Ag5Fe3Al2S10 (space group Pm), anion: S; DFT (r2SCAN); ΔE_rxn for hydrolytic decomposition yielding H₂S -1.06 eV per H₂O